Calculated properties

DFT-PBE predicts that intermetallic LuRu5 (P6/mmm) has a volume per atom of 17 Å^3/atom.